With DFT-r2SCAN, we obtain for MgIn5S8 (F-43m) a ⟨V_Bader⟩(Mg) of 6.8 Å³, a ⟨V_Bader⟩(In) of 16.7 Å³ and a ⟨V_Bader⟩(S) of 29.3 Å³. With DFT-r2SCAN, we obtain for SrAs2P (C2/m) a ⟨V_Bader⟩(Sr) of 19.6 Å³, a ⟨V_Bader⟩(As) of 28.1 Å³ and a ⟨V_Bader⟩(P) of 22.1 Å³. With DFT-r2SCAN, we obtain for Mg2Rh5BeB2 (P4/mbm) a ⟨V_Bader⟩(Mg) of 5.1 Å³, a ⟨V_Bader⟩(Rh) of 18.5 Å³, a ⟨V_Bader⟩(Be) of 2.9 Å³ and a ⟨V_Bader⟩(B) of 7.2 Å³. Calculations on Tl2Ag2TiSe4 (C222) with r2SCAN+rVV10 yield a ⟨V_Bader⟩(Tl) of 31.5 Å³, a ⟨V_Bader⟩(Ag) of 21.9 Å³, a ⟨V_Bader⟩(Ti) of 10.4 Å³ and a ⟨V_Bader⟩(Se) of 31.2 Å³. With DFT-r2SCAN, we obtain for Sc5SiS5 (C2/m) a ⟨V_Bader⟩(Sc) of 10.6 Å³, a ⟨V_Bader⟩(Si) of 28.1 Å³ and a ⟨V_Bader⟩(S) of 27.3 Å³. With DFT-r2SCAN, we obtain for CeUO5 (C2/c) a ⟨V_Bader⟩(Ce) of 16.1 Å³, a ⟨V_Bader⟩(U) of 14.5 Å³ and a ⟨V_Bader⟩(O) of 16.4 Å³. With DFT-r2SCAN, we obtain for SrCaCuGeSi2 (Fmmm) a ⟨V_Bader⟩(Sr) of 18.9 Å³, a ⟨V_Bader⟩(Ca) of 14.7 Å³, a ⟨V_Bader⟩(Cu) of 20.1 Å³, a ⟨V_Bader⟩(Ge) of 27.6 Å³ and a ⟨V_Bader⟩(Si) of 24.9 Å³. With DFT-r2SCAN, we obtain for Bi6TiV2O16 (C2) a ⟨V_Bader⟩(Bi) of 18.8 Å³, a ⟨V_Bader⟩(Ti) of 6.9 Å³, a ⟨V_Bader⟩(V) of 7.5 Å³ and a ⟨V_Bader⟩(O) of 14.3 Å³. Calculations on Ag3ClF3 (P-1) with DFT-r2SCAN yield a ⟨V_Bader⟩(Ag) of 18.1 Å³, a ⟨V_Bader⟩(Cl) of 24.5 Å³ and a ⟨V_Bader⟩(F) of 13.4 Å³. With r2SCAN+U, we obtain for Ba2LuUO6 (Fm-3m) a ⟨V_Bader⟩(Ba) of 24.2 Å³, a ⟨V_Bader⟩(Lu) of 11.4 Å³, a ⟨V_Bader⟩(U) of 14.7 Å³ and a ⟨V_Bader⟩(O) of 14.8 Å³. With r2SCAN+rVV10, we obtain for Fr2CdSe2 (Ibam) a ⟨V_Bader⟩(Fr) of 45.6 Å³, a ⟨V_Bader⟩(Cd) of 19.9 Å³ and a ⟨V_Bader⟩(Se) of 42.3 Å³. Calculations on ordered Cs0.4Rb0.6Cl (C2/m) with r2SCAN+rVV10 yield a ⟨V_Bader⟩(Cs) of 39.8 Å³, a ⟨V_Bader⟩(Rb) of 28.6 Å³ and a ⟨V_Bader⟩(Cl) of 39.2 Å³.